r2SCAN run on substitutional S on the Al sublattice at the Σ9 (221)/[1-10] STGB in CsCl-type NiAl, replacing aluminum 2.3 Å from the grain-boundary plane, one solute atom for every 0.74 nm² (remark: not checked against measurements) finished: segregation energy relative to a substitutional site in bulk NiAl (negative = favorable segregation) = -1.33 eV